Calculations on cubic Pd<sub>5</sub>Sr in F-43m with HISS yield a bulk modulus of 108 GPa.